RPBE against the same structure relaxed again gives YAl2 [I4_1/amd] (compare: structure) an E − E_ref (RPBE, ref: lower-energy structure in the trial report) of 116 meV atom⁻¹.
RPBE against the same structure relaxed again gives Nb2O5 [Pnma] (compare: structure) an E − E_ref (RPBE, ref: lower-energy structure in the trial report) of -24 meV atom⁻¹.
RPBE against the same structure relaxed again predicts that monoclinic NiP2 [C2/c] (compare: structure) has an E − E_ref (RPBE, ref: lower-energy structure in the trial report) of 1 meV atom⁻¹.
RPBE against the same structure relaxed again predicts that LaRuSi2 [Cmcm] (compare: structure) has an E − E_ref (RPBE, ref: lower-energy structure in the trial report) of 9 meV atom⁻¹.
RPBE against the same structure relaxed again gives NiAs-type BaO (compare: structure) an E − E_ref (RPBE, ref: lower-energy structure in the trial report) of 34 meV atom⁻¹.